sulfur(VI) oxide (P2₁/c); HSE06+D3(BJ); theoretical smallest direct gap: 7.598 eV; median of the energy distribution of optical transitions: 13.17 eV
ordered Mg₀.₆Hg₀.₄S₀.₂Te₀.₈ (R3m); vdW-DF3-opt2; heat of formation: -0.6 eV per atom